Calculated properties

r2SCAN+rVV10 predicts that the reaction O-H* + Mo(NtBu)2(NMe2)2 → O-Mo(NtBu)(NHtBu)(NMe2)2* (Mo(NtBu)2(NMe2)2 = bis(tert-butylimido)bis(dimethylamido)molybdenum) on methylated amorphous SiO2 (a model of SiOCH), with 2.8 Si-CH3 and 1.4 OH per nm² (1.45 nm² cell) (remark: not checked against measurements; one patch of a glass that a learned potential made; the slab may have a lower form) has a reaction energy to the adsorbed products, relative to the separated reactants of -1.32 eV.

rev-vdW-DF2 gives the dissociation of adsorbed CH3CH2I into adsorbed CH3CHI and H on Ru(0001) (remark: not checked against measurements) an energy change of the surface reaction, each species adsorbed on its own of 1.46 eV.